| crystal | symmetry | functional | cell volume per atom [Å³/atom] |
|---|---|---|---|
| Lu2VAsS8 | I-4m2 | vdW-DF-C09 | 23.2 |